hydrogen-free a-SiOC containing 9 at.% carbon (Si₄₂C₁₀O₆₄ cell), reaction Si-O + HCl → Si-Cl + H-O of one molecule with one Si-O bond, for one reaction site picked to give a low-energy product, where O joining 2 Si at 125° is displaced from Si bonded to 3 O and 1 C, breaking a 1.68 Å bond; r2SCAN+rVV10 (remark: this method missed its lab check on reaction energies; the glass is a bond-switching model); Gibbs free energy of reaction at 25 °C with each gas at 1 bar: -0.47 eV; Gibbs free energy of reaction at 400 °C with each gas at 1 bar: 0.09 eV; Gibbs free energy of reaction at 900 °C with each gas at 1 bar: 0.81 eV
hydrogenated amorphous silicon carbide (SiC:H) with 42% H (modelled as Si40C44H60), reaction Si-C + H2 → Si-H + H-C of one molecule with one Si-C bond, at one 1.94 Å bond picked for a low transition state, with the attacked Si bonded to 3 C and 1 Si, and the leaving C to 1 H and 3 Si at angles of 105°, 111° and 112° to the bond; r2SCAN+rVV10 (remark: this method missed its lab check on reaction energies; the glass is a bond-switching model); Gibbs free energy of reaction at 25 °C with each gas at 1 bar: 0.43 eV; Gibbs free energy of reaction at 400 °C with each gas at 1 bar: 0.94 eV; Gibbs free energy of reaction at 900 °C with each gas at 1 bar: 1.64 eV
fluorine-doped silicate glass (SiOF) with 7 at% F (Si₃₆F₈O₆₈ supercell), reaction Si-O + H2 → Si-H + H-O of one molecule with one Si-O bond, one bond chosen for product stability, 1.63 Å long, coordination 4 O at the attacked Si and 2 Si at the leaving O, angle at that O 123°; r2SCAN+rVV10 (remark: this method missed its lab check on reaction energies; the glass is a bond-switching model); Gibbs free energy of reaction at 25 °C with each gas at 1 bar: 1.29 eV; Gibbs free energy of reaction at 400 °C with each gas at 1 bar: 1.76 eV; Gibbs free energy of reaction at 900 °C with each gas at 1 bar: 2.38 eV
vitreous InGaZnO₄, reaction Ga-O + H2 → Ga-H + H-O of one molecule with one Ga-O bond, for cleavage of one 1.84 Å bond chosen for its low final-state energy, with attack on Ga bound to 4 O and the leaving O bridging 2 Ga and 1 Zn at 89° and 96° to the cleaved bond; r2SCAN+rVV10 (remark: this method missed its lab check on reaction energies; a learned potential made the glass; other bonds change too; the search is unsure in glasses with a metal; reducing the cations instead may be far more favourable); Gibbs free energy of reaction at 25 °C with each gas at 1 bar: 0.39 eV; Gibbs free energy of reaction at 400 °C with each gas at 1 bar: 0.89 eV; Gibbs free energy of reaction at 900 °C with each gas at 1 bar: 1.57 eV
vitreous Si₂N₂O, reaction Si-N + H2 → Si-H + H-N of one molecule with one Si-N bond, at one 1.88 Å bond selected for low transition-state and product energies, attacked Si coordinated by 4 N, leaving N by 3 Si, Si–N–Si angles of 89° and 156° to the breaking bond; r2SCAN+rVV10 (remark: this method missed its lab check on reaction energies; a learned potential made the glass); Gibbs free energy of reaction at 25 °C with each gas at 1 bar: -0.11 eV; Gibbs free energy of reaction at 400 °C with each gas at 1 bar: 0.39 eV; Gibbs free energy of reaction at 900 °C with each gas at 1 bar: 1.09 eV
SiOCN (amorphous, 11 at% H, model formula Si₄₀O₄₀N₁₈C₁₀H₁₄), reaction Si-C + H2 → Si-H + H-C of one molecule with one Si-C bond, one typical site, d(Si–C) = 1.84 Å, ∠Si–C–X = 106°, 113° and 114° to this bond, attacked Si coordination 1 O + 2 N + 1 C, leaving C coordination 2 H + 2 Si; r2SCAN+rVV10 (remark: this method missed its lab check on reaction energies; the glass is a bond-switching model); Gibbs free energy of reaction at 25 °C with each gas at 1 bar: 2.27 eV; Gibbs free energy of reaction at 400 °C with each gas at 1 bar: 2.78 eV; Gibbs free energy of reaction at 900 °C with each gas at 1 bar: 3.49 eV
a-BN (sp²), reaction B-N + HF → B-F + H-N of one molecule with one B-N bond, bond selected as typical, B–N distance 1.44 Å, first shell of 3 N for the attacked B and 3 B for the leaving N, B–N–B angles involving the bond 104°, 120°; r2SCAN+rVV10 (remark: this method missed its lab check on reaction energies; the glass is a bond-switching model; the molecule falls apart with no barrier); Gibbs free energy of reaction at 25 °C with each gas at 1 bar: -0.28 eV; Gibbs free energy of reaction at 400 °C with each gas at 1 bar: 0.32 eV; Gibbs free energy of reaction at 900 °C with each gas at 1 bar: 1.12 eV
vitreous MgSiO₃, reaction Mg-O + H2O → Mg-OH + H-O of one molecule with one Mg-O bond, at one 1.97 Å bond picked for a low transition state and for a low product, with the attacked Mg bonded to 4 O, and the leaving O to 1 Si and 2 Mg at angles of 91° and 141° to the bond; r2SCAN+rVV10 (remark: this method missed its lab check on reaction energies; a learned potential made the glass; other bonds change too; the search is unsure in glasses with a metal; the attacked bond doesn't fully break); Gibbs free energy of reaction at 25 °C with each gas at 1 bar: -0.58 eV; Gibbs free energy of reaction at 400 °C with each gas at 1 bar: 0.03 eV; Gibbs free energy of reaction at 900 °C with each gas at 1 bar: 0.80 eV
amorphous HfO2, reaction Hf-O + H2O → Hf-OH + H-O of one molecule with one Hf-O bond, at one 1.92 Å bond picked for a low transition state and for a low product, with the attacked Hf bonded to 7 O, and the leaving O to 2 Hf at an angle of 113° to the bond; r2SCAN+rVV10 (remark: this method missed its lab check on reaction energies; a learned potential made the glass; other bonds change too; the search is unsure in glasses with a metal; the attacked bond doesn't fully break); Gibbs free energy of reaction at 25 °C with each gas at 1 bar: -0.85 eV; Gibbs free energy of reaction at 400 °C with each gas at 1 bar: -0.22 eV; Gibbs free energy of reaction at 900 °C with each gas at 1 bar: 0.57 eV
Si₂₇C₁₈O₄₅H₅₄ model of organosilicate glass (SiCOH) with a methyl-to-silicon ratio of 2:3, reaction Si-O + CH3OH → Si-OCH3 + H-O of one molecule with one Si-O bond, scission of a representative 1.62 Å bond, with 4 O around the attacked silicon and 2 Si subtending 145° at the leaving oxygen; r2SCAN+rVV10 (remark: this method missed its lab check on reaction energies; the glass is a bond-switching model); Gibbs free energy of reaction at 25 °C with each gas at 1 bar: 0.62 eV; Gibbs free energy of reaction at 400 °C with each gas at 1 bar: 1.26 eV; Gibbs free energy of reaction at 900 °C with each gas at 1 bar: 2.05 eV
vitreous La₂Si₂O₇, reaction La-O + H2O → La-OH + H-O of one molecule with one La-O bond, at a representative 2.64 Å La–O bond, with the attacked La coordinated by 8 O, and the leaving O by 1 Si and 3 La at 94°, 98° and 113° to that bond; r2SCAN+rVV10 (remark: this method missed its lab check on reaction energies; a learned potential made the glass; other bonds change too; the search is unsure in glasses with a metal; the attacked bond doesn't fully break); Gibbs free energy of reaction at 25 °C with each gas at 1 bar: 0.22 eV; Gibbs free energy of reaction at 400 °C with each gas at 1 bar: 0.87 eV; Gibbs free energy of reaction at 900 °C with each gas at 1 bar: 1.69 eV
hydrogenated a-SiCN containing 39 atom % H (Si₃₆N₂₂C₂₈H₅₄ supercell), reaction Si-CH3 + HCl → Si-Cl + CH4 of one molecule with one Si-CH3 bond, attack on Si bonded to 2 N and 2 C, cleaving one typical 1.86 Å bond to C that carries 3 H and 1 Si, at 110°, 110° and 113° to that bond; r2SCAN+rVV10 (remark: this method missed its lab check on reaction energies; the glass is a bond-switching model); Gibbs free energy of reaction at 25 °C with the byproduct released to the gas phase and each gas at 1 bar: -1.20 eV; Gibbs free energy of reaction at 400 °C with the byproduct released to the gas phase and each gas at 1 bar: -1.16 eV; Gibbs free energy of reaction at 900 °C with the byproduct released to the gas phase and each gas at 1 bar: -1.08 eV
borophosphosilicate glass with three B and two P to 14 Si (modelled as Si28B6P4O75), reaction P-O + HF → P-F + H-O of one molecule with one P-O bond, at one 1.56 Å bond picked for a low transition state, with the attacked P bonded to 4 O, and the leaving O to 1 P and 1 Si at an angle of 147° to the bond; r2SCAN+rVV10 (remark: this method missed its lab check on reaction energies; the glass is a bond-switching model); Gibbs free energy of reaction at 25 °C with each gas at 1 bar: -0.03 eV; Gibbs free energy of reaction at 400 °C with each gas at 1 bar: 0.55 eV; Gibbs free energy of reaction at 900 °C with each gas at 1 bar: 1.30 eV
silicon-rich amorphous SiN:H containing 13 at.% hydrogen (modeled as Si₅₂N₅₆H₁₆), reaction Si-H + H2O → Si-OH + H2 of one molecule with one Si-H bond, at one 1.49 Å bond picked for a low transition state and for a low product, with the attacked Si bonded to 2 H and 2 N, and the leaving H to 1 Si; r2SCAN+rVV10 (remark: this method missed its lab check on reaction energies; the glass is a bond-switching model); Gibbs free energy of reaction at 25 °C with the byproduct released to the gas phase and each gas at 1 bar: -1.37 eV; Gibbs free energy of reaction at 400 °C with the byproduct released to the gas phase and each gas at 1 bar: -1.23 eV; Gibbs free energy of reaction at 900 °C with the byproduct released to the gas phase and each gas at 1 bar: -1.09 eV
amorphous SiO2 with one OH group to six Si (modelled as Si36O75H6), reaction Si-O + H2 → Si-H + H-O of one molecule with one Si-O bond, at one 1.63 Å bond picked for a low transition state, with the attacked Si bonded to 4 O, and the leaving O to 2 Si at an angle of 138° to the bond; r2SCAN+rVV10 (remark: this method missed its lab check on reaction energies; the glass is a bond-switching model); Gibbs free energy of reaction at 25 °C with each gas at 1 bar: 1.37 eV; Gibbs free energy of reaction at 400 °C with each gas at 1 bar: 1.84 eV; Gibbs free energy of reaction at 900 °C with each gas at 1 bar: 2.47 eV
carbon-doped oxide (SiCOH) with one CH3 for every three Si (amorphous Si₃₀C₁₀O₅₅H₃₀ model), reaction Si-CH3 + H2O → Si-OH + CH4 of one molecule with one Si-CH3 bond, at one 1.83 Å bond picked as typical, with the attacked Si bonded to O at 1.61, O at 1.62, O at 1.64 and C at 1.83 Å, and the leaving C to 3 H and 1 Si at angles of 110°, 111° and 112° to the bond; r2SCAN+rVV10 (remark: this method missed its lab check on reaction energies; the glass is a bond-switching model); Gibbs free energy of reaction at 25 °C with the byproduct released to the gas phase and each gas at 1 bar: -1.10 eV; Gibbs free energy of reaction at 400 °C with the byproduct released to the gas phase and each gas at 1 bar: -1.03 eV; Gibbs free energy of reaction at 900 °C with the byproduct released to the gas phase and each gas at 1 bar: -0.94 eV